Relaxed structures from a DFT study of an Al vacancy near the interface of pseudomorphic Al0.5Ga0.5N on GaN(0001)

They can include metastable forms and reference structures, such as a clean host or a free molecule. Learned potentials proposed many of the starting structures, and made any amorphous part.

A periodic cell (Al39Ga120N160, charge +2, net moment 1 μB), relaxed in r2SCAN:
319
Lattice="12.7344 0 0 0 11.0283 0 0 0 25.6158" pbc="T T T"
N 6.509 7.16 0.441
N 0.016 1.834 0.722
N 3.189 1.829 0.675
N 6.382 1.815 0.712
N 9.572 1.819 0.68
N 7.992 4.532 0.713
N 1.607 4.589 0.68
N 4.793 4.551 0.732
N 11.164 4.589 0.735
N 0.031 7.345 0.672
N 3.226 7.34 0.693
N 1.612 10.101 0.713
N 4.784 10.088 0.654
N 8.001 10.099 0.698
N 11.164 10.101 0.677
N 9.603 7.348 0.76
Ga 6.404 9.173 1.202
Ga 4.785 0.9 1.336
Ga 7.987 0.903 1.349
Ga 11.156 0.903 1.347
Ga 4.829 6.401 1.282
Ga 0.009 9.184 1.347
Ga 1.603 0.915 1.36
Ga 3.163 3.646 1.37
Ga 6.416 3.631 1.392
Ga 9.589 3.633 1.367
Ga 0.016 3.666 1.364
Ga 1.594 6.406 1.361
Ga 8.067 6.356 1.363
Ga 11.191 6.423 1.375
Ga 3.215 9.212 1.363
Ga 9.583 9.196 1.366
N 4.812 6.423 3.227
N 6.386 9.139 3.191
N 1.611 0.907 3.302
N 4.791 0.897 3.284
N 7.975 0.901 3.295
N 11.16 0.905 3.298
N 0.023 3.665 3.307
N 3.199 3.661 3.302
N 6.387 3.656 3.315
N 9.573 3.655 3.311
N 1.616 6.42 3.293
N 7.984 6.409 3.288
N 11.173 6.419 3.314
N 0.018 9.177 3.294
N 3.201 9.174 3.29
N 9.576 9.178 3.306
Ga 0.015 1.825 3.946
Ga 3.204 1.817 3.948
Ga 6.382 1.811 3.945
Ga 4.795 4.585 3.93
Ga 3.215 7.336 3.922
Ga 6.393 7.336 3.92
Ga 9.578 7.342 3.943
Ga 1.607 10.097 3.942
Ga 4.81 10.08 3.907
Ga 7.966 10.081 3.909
Ga 11.163 10.1 3.949
Ga 9.568 1.815 3.95
Ga 1.608 4.581 3.954
Ga 7.984 4.572 3.954
Ga 11.164 4.579 3.954
Ga 0.024 7.346 3.953
N 0.014 1.828 5.894
N 3.2 1.827 5.892
N 6.378 1.825 5.889
N 9.562 1.823 5.896
N 1.607 4.586 5.896
N 4.789 4.59 5.876
N 7.973 4.583 5.895
N 11.157 4.584 5.899
N 0.019 7.343 5.896
N 3.205 7.338 5.87
N 6.381 7.34 5.867
N 9.565 7.34 5.889
N 1.608 10.098 5.888
N 4.797 10.092 5.862
N 7.964 10.092 5.865
N 11.158 10.098 5.895
Ga 1.605 0.908 6.534
Ga 4.789 0.9 6.525
Ga 7.969 0.901 6.526
Ga 11.156 0.909 6.535
Ga 0.014 3.665 6.539
Ga 3.2 3.667 6.53
Ga 6.378 3.665 6.53
Ga 9.564 3.663 6.537
Ga 1.611 6.425 6.532
Ga 4.792 6.424 6.529
Ga 7.972 6.423 6.529
Ga 11.157 6.423 6.536
Ga 0.015 9.181 6.535
Ga 3.203 9.178 6.519
Ga 6.38 9.176 6.524
Ga 9.559 9.181 6.524
N 1.6 0.913 8.486
N 4.782 0.908 8.477
N 7.964 0.91 8.48
N 11.15 0.914 8.484
N 0.009 3.671 8.49
N 3.193 3.671 8.481
N 6.372 3.67 8.482
N 9.557 3.67 8.486
N 1.603 6.429 8.482
N 4.784 6.428 8.48
N 7.964 6.428 8.479
N 11.15 6.428 8.487
N 0.009 9.185 8.484
N 3.194 9.182 8.475
N 6.374 9.182 8.475
N 9.555 9.185 8.479
Ga 0.006 1.832 9.123
Ga 3.193 1.833 9.117
Ga 6.372 1.831 9.118
Ga 9.557 1.832 9.118
Ga 1.602 4.591 9.121
Ga 4.782 4.59 9.123
Ga 7.965 4.591 9.119
Ga 11.148 4.589 9.123
Ga 0.01 7.347 9.12
Ga 3.192 7.347 9.122
Ga 6.375 7.347 9.12
Ga 9.555 7.347 9.12
Ga 1.601 10.102 9.12
Ga 4.784 10.102 9.118
Ga 7.963 10.102 9.12
Ga 11.149 10.104 9.117
N 3.188 1.841 11.073
N 6.365 1.838 11.076
N 9.553 1.839 11.072
N 12.733 1.836 11.079
N 1.597 4.597 11.077
N 4.774 4.596 11.081
N 7.96 4.597 11.075
N 11.14 4.593 11.079
N 3.184 7.35 11.081
N 9.547 7.35 11.078
N 0.004 7.352 11.075
N 6.368 7.352 11.075
N 1.593 10.106 11.078
N 4.779 10.108 11.074
N 7.955 10.106 11.078
N 11.145 10.11 11.07
Ga 1.594 0.92 11.701
Ga 4.774 0.918 11.711
Ga 7.96 0.92 11.702
Ga 11.14 0.918 11.713
Ga 0.001 3.677 11.704
Ga 3.184 3.676 11.718
Ga 6.367 3.678 11.707
Ga 9.548 3.675 11.713
Ga 1.592 6.434 11.719
Ga 4.777 6.434 11.711
Ga 7.955 6.433 11.718
Ga 11.143 6.434 11.703
Ga 3.185 9.189 11.708
Ga 6.366 9.187 11.719
Ga 9.552 9.191 11.702
Ga 12.732 9.19 11.712
N 1.618 0.943 13.657
N 4.74 0.906 13.681
N 7.986 0.944 13.658
N 11.105 0.907 13.682
N 0.025 3.701 13.66
N 3.151 3.667 13.692
N 6.39 3.703 13.667
N 9.514 3.665 13.682
N 1.557 6.423 13.693
N 7.919 6.423 13.691
N 4.801 6.457 13.672
N 11.167 6.457 13.658
N 3.209 9.209 13.668
N 6.331 9.174 13.691
N 9.578 9.214 13.657
N 12.696 9.178 13.681
Al 3.178 1.842 14.255
Ga 6.364 1.844 14.267
Al 9.546 1.846 14.258
Ga 12.728 1.845 14.268
Al 1.583 4.6 14.258
Ga 4.772 4.606 14.285
Al 7.955 4.601 14.26
Ga 11.136 4.603 14.271
Ga 3.182 7.356 14.284
Al 6.359 7.356 14.275
Ga 9.547 7.36 14.268
Al 12.724 7.36 14.258
Ga 1.583 10.117 14.265
Al 4.771 10.117 14.256
Ga 7.958 10.117 14.267
Al 11.136 10.116 14.258
N 3.139 1.827 16.155
N 9.51 1.833 16.159
N 0.016 1.866 16.233
N 6.389 1.866 16.232
N 1.543 4.584 16.16
N 7.919 4.587 16.161
N 11.158 4.625 16.239
N 6.316 7.339 16.191
N 12.683 7.344 16.16
N 9.569 7.38 16.232
N 1.605 10.138 16.23
N 4.732 10.105 16.155
N 7.984 10.138 16.231
N 11.097 10.1 16.159
N 4.796 4.63 16.272
N 3.206 7.375 16.269
Al 1.579 0.933 16.785
Ga 4.759 0.93 16.789
Al 7.957 0.934 16.788
Ga 11.123 0.924 16.794
Ga 3.154 3.675 16.781
Al 6.374 3.684 16.789
Ga 9.533 3.683 16.802
Al 12.719 3.687 16.791
Ga 1.555 6.435 16.782
Al 4.769 6.449 16.835
Ga 7.952 6.436 16.791
Al 11.127 6.447 16.797
Al 3.173 9.217 16.777
Ga 6.353 9.212 16.784
Al 9.545 9.2 16.795
Ga 12.711 9.198 16.794
N 1.606 0.957 18.687
N 7.988 0.958 18.685
N 0.013 3.712 18.692
N 6.409 3.703 18.697
N 11.146 6.468 18.704
N 3.195 9.246 18.677
N 6.327 9.21 18.745
N 9.573 9.213 18.697
N 4.73 0.923 18.754
N 11.094 0.914 18.761
N 3.122 3.662 18.755
N 9.5 3.68 18.774
N 1.516 6.424 18.757
N 7.922 6.428 18.76
N 4.792 6.472 18.827
N 12.684 9.185 18.762
Al 3.159 1.837 19.318
Ga 6.372 1.839 19.323
Al 9.535 1.855 19.325
Ga 12.719 1.858 19.321
Ga 4.769 4.528 19.266
Al 1.559 4.601 19.319
Al 7.949 4.62 19.348
Ga 11.131 4.615 19.332
Ga 3.092 7.418 19.255
Al 6.418 7.419 19.291
Al 12.688 7.368 19.327
Ga 1.567 10.141 19.317
Al 4.76 10.133 19.314
Ga 7.966 10.14 19.327
Al 11.119 10.122 19.325
Ga 9.536 7.369 19.352
N 3.131 1.841 21.216
N 9.505 1.848 21.219
N 1.541 4.593 21.222
Al 4.753 6.46 21.233
N 12.659 7.346 21.23
N 6.327 7.388 21.207
N 4.709 10.112 21.196
N 11.088 10.102 21.223
N 0.014 1.877 21.288
N 6.386 1.872 21.29
N 4.792 4.616 21.287
N 7.9 4.625 21.265
N 11.157 4.634 21.301
N 3.166 7.395 21.274
N 9.517 7.371 21.346
N 1.6 10.146 21.286
N 7.99 10.152 21.273
Al 1.575 0.943 21.843
Ga 3.15 3.683 21.837
Ga 1.541 6.44 21.83
Al 3.174 9.227 21.826
Ga 4.752 0.927 21.852
Al 7.961 0.936 21.856
Ga 11.117 0.932 21.852
Al 6.368 3.684 21.851
Ga 9.53 3.691 21.864
Al 12.716 3.693 21.859
Al 11.101 6.449 21.874
Ga 7.859 6.473 21.935
Ga 6.341 9.246 21.911
Al 9.531 9.213 21.866
Ga 12.701 9.206 21.852
N 1.608 0.969 23.743
N 8.03 0.986 23.745
N 3.201 9.246 23.729
N 11.111 0.917 23.815
N 4.702 0.95 23.813
N 0.035 3.724 23.758
N 3.148 3.693 23.811
N 6.417 3.677 23.751
N 9.515 3.686 23.828
N 1.526 6.431 23.804
N 11.117 6.469 23.774
N 9.586 9.226 23.761
N 12.69 9.183 23.818
N 6.329 9.408 23.764
N 7.784 6.437 24.038
Al 3.153 1.83 24.399
Ga 6.389 1.768 24.378
Al 9.561 1.853 24.4
Ga 12.722 1.864 24.391
Al 1.577 4.608 24.41
Ga 11.141 4.613 24.406
Al 12.66 7.371 24.399
Al 4.793 10.136 24.369
Ga 7.947 10.128 24.354
Al 11.129 10.129 24.398
Ga 1.55 10.17 24.385
Ga 4.818 4.303 24.489
Al 7.954 4.535 24.458
Ga 9.525 7.419 24.452
Ga 2.887 7.562 24.474
N 6.498 6.762 24.672

A periodic cell (Al39Ga120N160, net moment 1 μB), relaxed in r2SCAN:
319
Lattice="12.7344 0 0 0 11.0283 0 0 0 25.6158" pbc="T T T"
N 6.383 7.35 0.646
N 0.009 1.838 0.723
N 3.179 1.842 0.678
N 6.369 1.847 0.718
N 9.564 1.838 0.683
N 1.589 4.596 0.67
N 4.777 4.614 0.684
N 7.963 4.59 0.688
N 11.149 4.602 0.722
N 3.213 7.343 0.683
N 0.018 7.359 0.677
N 9.582 7.37 0.727
N 1.609 10.106 0.72
N 4.777 10.114 0.684
N 7.99 10.128 0.724
N 11.156 10.11 0.68
Ga 1.601 0.919 1.34
Ga 4.767 0.934 1.328
Ga 7.975 0.946 1.338
Ga 11.149 0.915 1.333
Ga 0.008 3.678 1.338
Ga 3.175 3.675 1.312
Ga 6.366 3.687 1.326
Ga 9.565 3.665 1.332
Ga 1.596 6.431 1.312
Ga 11.179 6.439 1.34
Ga 0.008 9.191 1.331
Ga 3.198 9.183 1.327
Ga 9.575 9.205 1.348
Ga 6.388 9.316 1.349
Ga 4.711 6.389 1.383
Ga 8.085 6.38 1.357
N 1.599 0.92 3.297
N 4.777 0.919 3.289
N 7.964 0.925 3.297
N 11.147 0.92 3.295
N 0.007 3.679 3.297
N 3.19 3.68 3.279
N 6.367 3.682 3.288
N 9.554 3.678 3.294
N 1.602 6.435 3.279
N 4.786 6.436 3.308
N 7.964 6.436 3.287
N 11.153 6.436 3.299
N 0.006 9.191 3.292
N 3.192 9.186 3.289
N 6.373 9.189 3.282
N 9.561 9.196 3.304
Ga 0.005 1.839 3.927
Ga 3.187 1.842 3.926
Ga 6.369 1.841 3.924
Ga 9.558 1.84 3.932
Ga 1.598 4.598 3.924
Ga 4.778 4.586 3.936
Ga 7.961 4.587 3.931
Ga 11.149 4.596 3.928
Ga 0.012 7.354 3.928
Ga 3.181 7.357 3.936
Ga 6.377 7.356 3.934
Ga 9.567 7.36 3.933
Ga 1.598 10.11 3.924
Ga 4.772 10.113 3.929
Ga 7.973 10.117 3.932
Ga 11.154 10.114 3.934
N 0.004 1.839 5.885
N 3.187 1.841 5.883
N 6.37 1.84 5.882
N 9.554 1.839 5.888
N 1.596 4.597 5.882
N 4.778 4.596 5.887
N 7.961 4.597 5.884
N 11.146 4.596 5.885
N 0.006 7.352 5.885
N 3.188 7.353 5.887
N 6.372 7.354 5.882
N 9.554 7.352 5.886
N 1.597 10.109 5.883
N 4.779 10.109 5.882
N 7.961 10.11 5.885
N 11.148 10.11 5.89
Ga 1.595 0.919 6.52
Ga 4.778 0.921 6.519
Ga 7.961 0.922 6.522
Ga 11.147 0.92 6.523
Ga 0.004 3.676 6.52
Ga 3.184 3.676 6.523
Ga 6.369 3.676 6.524
Ga 9.555 3.677 6.521
Ga 1.595 6.432 6.523
Ga 4.778 6.434 6.523
Ga 7.964 6.433 6.523
Ga 11.148 6.433 6.522
Ga 0.006 9.191 6.521
Ga 3.186 9.192 6.524
Ga 6.37 9.193 6.523
Ga 9.555 9.192 6.523
N 1.593 0.918 8.477
N 4.776 0.918 8.474
N 7.958 0.919 8.478
N 11.143 0.919 8.477
N 0.001 3.676 8.477
N 3.184 3.676 8.476
N 6.367 3.676 8.479
N 9.551 3.676 8.475
N 1.593 6.433 8.477
N 4.777 6.433 8.478
N 7.959 6.433 8.476
N 11.143 6.433 8.478
N 0.002 9.19 8.476
N 3.185 9.19 8.479
N 6.368 9.19 8.475
N 9.551 9.19 8.479
Ga 0 1.837 9.114
Ga 3.185 1.838 9.112
Ga 6.366 1.837 9.116
Ga 9.552 1.839 9.113
Ga 1.593 4.595 9.114
Ga 4.774 4.594 9.116
Ga 7.96 4.595 9.114
Ga 11.142 4.594 9.115
Ga 0.002 7.352 9.113
Ga 3.183 7.351 9.116
Ga 6.369 7.353 9.114
Ga 9.55 7.351 9.116
Ga 1.591 10.108 9.115
Ga 4.777 10.11 9.113
Ga 7.958 10.108 9.116
Ga 11.145 10.11 9.113
N 3.184 1.838 11.066
N 6.362 1.835 11.072
N 9.55 1.838 11.066
N 12.73 1.835 11.071
N 1.592 4.595 11.067
N 4.771 4.592 11.072
N 7.959 4.595 11.066
N 11.138 4.592 11.071
N 3.179 7.349 11.072
N 9.546 7.349 11.072
N 0 7.352 11.066
N 6.367 7.352 11.066
N 1.588 10.106 11.072
N 4.776 10.109 11.066
N 7.954 10.106 11.072
N 11.143 10.109 11.066
Ga 1.591 0.918 11.702
Ga 4.771 0.916 11.714
Ga 7.958 0.918 11.703
Ga 11.138 0.917 11.712
Ga 3.18 3.673 11.713
Ga 6.366 3.676 11.703
Ga 9.546 3.674 11.713
Ga 12.733 3.675 11.702
Ga 1.588 6.431 11.713
Ga 4.775 6.432 11.703
Ga 7.955 6.431 11.714
Ga 11.141 6.432 11.702
Ga 3.183 9.19 11.703
Ga 6.363 9.188 11.714
Ga 9.55 9.189 11.703
Ga 12.73 9.188 11.713
N 1.619 0.935 13.653
N 4.74 0.898 13.678
N 7.986 0.935 13.653
N 11.107 0.899 13.676
N 0.027 3.692 13.653
N 3.149 3.656 13.678
N 6.394 3.693 13.655
N 9.514 3.656 13.678
N 1.557 6.413 13.678
N 4.803 6.449 13.654
N 7.923 6.413 13.677
N 11.169 6.449 13.653
N 3.212 9.206 13.655
N 6.332 9.169 13.678
N 9.577 9.206 13.654
N 12.699 9.17 13.677
Al 3.18 1.835 14.262
Ga 6.364 1.837 14.275
Al 9.546 1.836 14.262
Ga 12.731 1.836 14.274
Al 1.587 4.592 14.261
Ga 4.773 4.594 14.276
Al 7.954 4.594 14.264
Ga 11.139 4.594 14.274
Al 6.363 7.35 14.264
Ga 3.181 7.35 14.276
Ga 9.546 7.351 14.276
Al 12.729 7.35 14.261
Ga 1.589 10.107 14.273
Al 4.773 10.106 14.264
Ga 7.955 10.107 14.276
Al 11.138 10.107 14.261
N 3.145 1.815 16.155
N 9.511 1.816 16.155
N 0.023 1.852 16.23
N 6.391 1.853 16.23
N 1.551 4.572 16.155
N 4.799 4.61 16.234
N 7.919 4.575 16.158
N 11.165 4.609 16.229
N 6.327 7.33 16.157
N 12.694 7.33 16.155
N 3.208 7.365 16.233
N 9.572 7.366 16.232
N 1.616 10.123 16.229
N 4.739 10.086 16.158
N 7.981 10.123 16.232
N 11.103 10.087 16.154
Al 1.589 0.918 16.797
Ga 4.763 0.911 16.805
Al 7.956 0.918 16.801
Ga 11.127 0.911 16.803
Ga 3.168 3.667 16.801
Al 6.366 3.675 16.8
Ga 9.535 3.669 16.805
Al 12.73 3.675 16.798
Ga 1.575 6.425 16.8
Al 4.776 6.434 16.804
Ga 7.942 6.428 16.813
Al 11.138 6.433 16.799
Al 3.183 9.19 16.797
Ga 6.354 9.179 16.813
Al 9.548 9.19 16.8
Ga 12.719 9.183 16.802
N 1.619 0.933 18.689
N 7.984 0.937 18.692
N 0.023 3.692 18.689
N 6.392 3.692 18.693
N 11.166 6.45 18.69
N 4.804 6.45 18.702
N 3.211 9.205 18.689
N 9.579 9.208 18.688
N 4.737 0.896 18.76
N 11.102 0.897 18.759
N 3.141 3.652 18.76
N 9.508 3.656 18.76
N 1.55 6.41 18.759
N 7.912 6.415 18.771
N 6.329 9.161 18.771
N 12.695 9.169 18.759
Ga -0.001 1.837 19.333
Al 3.171 1.827 19.33
Ga 6.368 1.838 19.341
Al 9.537 1.833 19.334
Al 1.574 4.586 19.328
Ga 4.773 4.591 19.324
Al 7.945 4.591 19.341
Ga 11.138 4.597 19.337
Al 12.717 7.346 19.329
Ga 3.179 7.353 19.322
Ga 9.547 7.356 19.344
Ga 1.593 10.108 19.334
Al 4.766 10.101 19.337
Ga 7.961 10.11 19.343
Al 11.129 10.103 19.332
Al 6.354 7.346 19.365
N 3.137 1.81 21.218
N 9.509 1.815 21.221
N 1.54 4.568 21.216
N 7.908 4.569 21.222
N 12.688 7.329 21.217
N 4.726 10.083 21.216
N 11.105 10.086 21.222
N 0.025 1.85 21.293
N 6.386 1.855 21.302
N 4.786 4.603 21.297
N 11.161 4.612 21.296
N 6.3 7.316 21.278
N 3.197 7.36 21.294
N 9.572 7.374 21.292
N 1.62 10.117 21.295
N 7.99 10.125 21.29
Al 4.743 6.416 21.83
Al 1.59 0.912 21.863
Ga 4.757 0.902 21.869
Al 7.956 0.918 21.872
Ga 11.124 0.909 21.86
Ga 3.148 3.655 21.861
Al 6.365 3.681 21.868
Ga 9.525 3.67 21.87
Al 12.723 3.672 21.861
Ga 1.557 6.417 21.86
Ga 7.936 6.426 21.928
Al 11.133 6.438 21.87
Al 3.191 9.187 21.864
Ga 6.351 9.183 21.923
Al 9.548 9.192 21.866
Ga 12.719 9.181 21.859
N 1.628 0.92 23.759
N 4.706 0.934 23.826
N 11.115 0.889 23.822
N 8.003 0.986 23.763
N 9.532 3.627 23.828
N 0.025 3.685 23.756
N 3.118 3.655 23.814
N 6.365 3.744 23.763
N 8.124 6.295 23.803
N 1.551 6.403 23.814
N 11.216 6.46 23.761
N 3.244 9.159 23.759
N 9.597 9.222 23.762
N 12.709 9.168 23.82
N 6.328 9.418 23.789
Ga 4.722 4.72 24.315
Ga 3.28 7.243 24.313
Ga 0.004 1.83 24.38
Al 3.165 1.85 24.39
Al 9.561 1.832 24.392
Ga 6.351 1.858 24.37
Al 1.569 4.59 24.381
Al 7.967 4.58 24.39
Ga 11.138 4.606 24.373
Al 0.015 7.353 24.388
Ga 9.564 7.359 24.372
Ga 1.614 10.082 24.378
Al 4.771 10.129 24.386
Ga 7.962 10.127 24.368
Al 11.148 10.103 24.391
N 6.381 7.34 24.986

A periodic cell (Al39Ga120N160, net moment 3 μB), relaxed in r2SCAN:
319
Lattice="12.7344 0 0 0 11.0283 0 0 0 25.6158" pbc="T T T"
N 0 1.84 0.73
N 3.175 1.837 0.687
N 6.367 1.835 0.731
N 9.553 1.835 0.686
N 1.588 4.596 0.684
N 4.774 4.582 0.737
N 7.958 4.577 0.692
N 11.144 4.598 0.729
N 3.173 7.359 0.738
N 9.563 7.358 0.733
N 12.732 7.354 0.686
N 1.59 10.111 0.732
N 4.759 10.116 0.692
N 7.97 10.117 0.733
N 11.141 10.108 0.685
N 6.366 7.351 0.899
Ga 4.764 0.923 1.346
Ga 11.139 0.914 1.343
Ga 3.169 3.669 1.345
Ga 9.553 3.667 1.345
Ga 1.579 6.429 1.345
Ga 4.754 6.421 1.341
Ga 7.979 6.414 1.325
Ga 6.36 9.218 1.325
Ga 12.727 9.188 1.344
Ga 1.592 0.921 1.356
Ga 7.966 0.928 1.356
Ga 0.004 3.68 1.352
Ga 6.37 3.674 1.363
Ga 11.153 6.436 1.356
Ga 3.183 9.195 1.365
Ga 9.557 9.194 1.362
N 1.591 0.92 3.31
N 4.77 0.921 3.303
N 7.961 0.922 3.309
N 11.14 0.917 3.302
N 0 3.677 3.307
N 3.177 3.674 3.303
N 6.367 3.675 3.314
N 9.551 3.673 3.303
N 1.586 6.432 3.303
N 4.766 6.428 3.31
N 7.965 6.426 3.3
N 11.145 6.434 3.309
N 3.182 9.192 3.315
N 6.364 9.2 3.3
N 9.553 9.192 3.313
N 12.731 9.189 3.303
Ga 3.181 1.839 3.943
Ga 6.365 1.836 3.94
Ga 9.552 1.838 3.942
Ga 12.732 1.838 3.937
Ga 1.59 4.596 3.942
Ga 4.771 4.592 3.938
Ga 7.96 4.593 3.941
Ga 11.142 4.595 3.938
Ga -0.001 7.353 3.943
Ga 3.179 7.351 3.939
Ga 6.367 7.353 3.92
Ga 9.551 7.351 3.938
Ga 1.587 10.11 3.94
Ga 4.774 10.112 3.942
Ga 7.958 10.111 3.938
Ga 11.143 10.11 3.943
N 3.182 1.838 5.898
N 6.366 1.837 5.896
N 9.55 1.838 5.897
N 12.733 1.838 5.895
N 1.59 4.595 5.897
N 4.773 4.594 5.895
N 7.958 4.594 5.897
N 11.141 4.595 5.895
N -0.001 7.353 5.898
N 3.181 7.352 5.896
N 6.366 7.352 5.885
N 9.55 7.352 5.895
N 1.589 10.109 5.897
N 4.774 10.11 5.897
N 7.958 10.109 5.895
N 11.142 10.11 5.898
Ga 1.589 0.919 6.53
Ga 4.774 0.919 6.53
Ga 7.957 0.918 6.53
Ga 11.142 0.919 6.53
Ga 3.182 3.676 6.53
Ga 6.365 3.675 6.529
Ga 9.55 3.676 6.53
Ga 12.732 3.676 6.53
Ga 1.59 6.433 6.53
Ga 4.776 6.434 6.525
Ga 7.956 6.434 6.525
Ga 11.141 6.433 6.53
Ga -0.001 9.19 6.531
Ga 3.181 9.19 6.529
Ga 6.366 9.188 6.525
Ga 9.549 9.19 6.529
N 1.59 0.919 8.488
N 4.774 0.919 8.485
N 7.957 0.919 8.487
N 11.141 0.919 8.485
N 3.182 3.676 8.485
N 6.365 3.676 8.487
N 9.55 3.676 8.485
N 12.732 3.676 8.487
N 1.59 6.433 8.485
N 4.774 6.433 8.484
N 7.957 6.433 8.482
N 11.141 6.433 8.487
N 3.182 9.19 8.487
N 6.366 9.189 8.482
N 9.549 9.19 8.487
N 12.733 9.19 8.486
Ga 3.183 1.839 9.118
Ga 6.365 1.837 9.12
Ga 9.55 1.839 9.118
Ga 12.732 1.837 9.121
Ga 1.591 4.596 9.118
Ga 4.773 4.595 9.119
Ga 7.959 4.596 9.117
Ga 11.14 4.594 9.121
Ga 0 7.352 9.118
Ga 3.182 7.351 9.12
Ga 6.367 7.353 9.117
Ga 9.547 7.351 9.119
Ga 1.589 10.108 9.121
Ga 4.776 10.109 9.117
Ga 7.956 10.108 9.119
Ga 11.142 10.11 9.118
N 3.184 1.839 11.073
N 6.363 1.837 11.078
N 9.552 1.839 11.073
N 12.731 1.837 11.078
N 1.593 4.596 11.073
N 4.772 4.594 11.078
N 7.96 4.596 11.072
N 11.139 4.594 11.078
N 0.001 7.353 11.073
N 3.18 7.35 11.078
N 6.368 7.353 11.072
N 9.547 7.35 11.077
N 1.588 10.108 11.079
N 4.776 10.11 11.072
N 7.955 10.107 11.077
N 11.143 10.11 11.073
Ga 1.592 0.92 11.705
Ga 4.772 0.918 11.715
Ga 7.959 0.919 11.705
Ga 11.139 0.918 11.716
Ga 0 3.677 11.706
Ga 3.18 3.675 11.716
Ga 6.367 3.677 11.705
Ga 9.547 3.675 11.716
Ga 1.589 6.432 11.716
Ga 4.776 6.434 11.705
Ga 7.955 6.432 11.715
Ga 11.142 6.434 11.705
Ga 3.184 9.191 11.705
Ga 6.364 9.189 11.715
Ga 9.55 9.191 11.705
Ga 12.731 9.189 11.716
N 1.622 0.938 13.658
N 4.743 0.901 13.681
N 7.99 0.937 13.657
N 11.111 0.901 13.681
N 0.031 3.695 13.658
N 3.151 3.658 13.681
N 6.398 3.695 13.658
N 9.519 3.658 13.681
N 1.56 6.415 13.681
N 7.927 6.415 13.681
N 4.806 6.452 13.658
N 11.173 6.452 13.658
N 3.214 9.209 13.658
N 6.335 9.172 13.681
N 9.582 9.209 13.658
N 12.702 9.172 13.681
Ga 0 1.839 14.276
Al 3.183 1.838 14.263
Ga 6.368 1.839 14.274
Al 9.55 1.838 14.263
Al 1.591 4.595 14.263
Ga 4.776 4.596 14.275
Al 7.959 4.595 14.263
Ga 11.143 4.596 14.275
Al -0.001 7.353 14.262
Ga 3.184 7.353 14.275
Al 6.367 7.352 14.263
Ga 9.551 7.353 14.274
Ga 1.592 10.111 14.274
Al 4.775 10.11 14.262
Ga 7.959 10.11 14.274
Al 11.142 10.11 14.262
N 3.15 1.819 16.157
N 9.518 1.819 16.157
N 0.029 1.856 16.234
N 6.396 1.855 16.231
N 1.558 4.576 16.157
N 4.804 4.612 16.233
N 7.926 4.576 16.157
N 11.172 4.612 16.233
N 6.334 7.333 16.158
N 12.701 7.334 16.157
N 3.213 7.369 16.233
N 9.58 7.369 16.232
N 1.62 10.127 16.232
N 4.742 10.091 16.157
N 7.988 10.127 16.232
N 11.11 10.091 16.156
Al 1.595 0.922 16.799
Ga 4.767 0.915 16.802
Al 7.963 0.923 16.797
Ga 11.134 0.915 16.803
Al 0.004 3.679 16.8
Ga 3.174 3.671 16.802
Al 6.371 3.678 16.796
Ga 9.543 3.671 16.802
Ga 1.582 6.428 16.802
Al 4.779 6.436 16.798
Ga 7.951 6.428 16.802
Al 11.147 6.436 16.797
Al 3.187 9.194 16.795
Ga 6.359 9.186 16.802
Al 9.556 9.194 16.796
Ga 12.726 9.186 16.802
N 1.626 0.94 18.692
N 7.994 0.941 18.69
N 0.035 3.698 18.694
N 6.403 3.693 18.687
N 4.811 6.454 18.693
N 11.179 6.453 18.69
N 3.216 9.213 18.686
N 9.588 9.212 18.687
N 4.742 0.902 18.76
N 11.111 0.902 18.762
N 3.149 3.657 18.76
N 9.52 3.658 18.761
N 1.558 6.415 18.759
N 7.927 6.415 18.761
N 6.335 9.172 18.761
N 12.702 9.172 18.761
Ga 0.007 1.844 19.334
Al 3.178 1.836 19.332
Ga 6.374 1.841 19.334
Al 9.546 1.836 19.332
Al 1.587 4.594 19.333
Ga 4.783 4.595 19.325
Al 7.954 4.59 19.328
Ga 11.149 4.601 19.334
Ga 3.187 7.36 19.325
Al 6.364 7.351 19.327
Ga 9.561 7.359 19.328
Al 12.73 7.35 19.331
Ga 1.599 10.115 19.333
Al 4.768 10.108 19.327
Ga 7.97 10.115 19.328
Al 11.139 10.108 19.331
N 3.146 1.818 21.224
N 9.516 1.817 21.223
N 1.558 4.577 21.226
N 7.92 4.569 21.216
N 6.336 7.334 21.229
N 12.699 7.333 21.223
N 4.734 10.088 21.215
N 11.109 10.091 21.223
N 0.031 1.86 21.295
N 6.397 1.851 21.296
N 4.81 4.607 21.282
N 11.172 4.615 21.296
N 3.212 7.377 21.282
N 9.586 7.377 21.283
N 1.622 10.13 21.294
N 7.997 10.127 21.284
Al 4.782 6.437 21.838
Al 1.595 0.924 21.865
Ga 4.763 0.91 21.864
Al 7.965 0.918 21.865
Ga 11.134 0.916 21.863
Al 0.004 3.682 21.866
Ga 3.177 3.672 21.865
Al 6.372 3.676 21.864
Ga 9.539 3.671 21.865
Ga 1.585 6.432 21.865
Ga 7.946 6.432 21.853
Al 11.146 6.439 21.865
Al 3.187 9.194 21.863
Ga 6.359 9.179 21.852
Al 9.557 9.194 21.86
Ga 12.726 9.186 21.863
N 4.603 6.333 23.697
N 1.621 0.94 23.761
N 4.724 0.915 23.825
N 11.114 0.897 23.824
N 8.006 0.952 23.762
N 3.138 3.646 23.824
N 9.53 3.639 23.825
N 0.035 3.699 23.762
N 6.401 3.683 23.762
N 8.146 6.284 23.755
N 1.544 6.418 23.824
N 11.194 6.457 23.76
N 3.207 9.216 23.762
N 9.597 9.217 23.759
N 12.699 9.172 23.824
N 6.332 9.429 23.754
Ga 0.004 1.846 24.392
Al 3.166 1.839 24.403
Ga 6.369 1.827 24.392
Al 9.56 1.83 24.403
Al 7.955 4.544 24.419
Al 1.588 4.599 24.399
Ga 4.786 4.567 24.411
Ga 11.147 4.602 24.39
Ga 3.168 7.376 24.412
Ga 9.58 7.377 24.405
Al 12.732 7.356 24.403
Ga 1.586 10.116 24.394
Al 4.728 10.129 24.42
Ga 7.996 10.122 24.406
Al 11.147 10.111 24.401
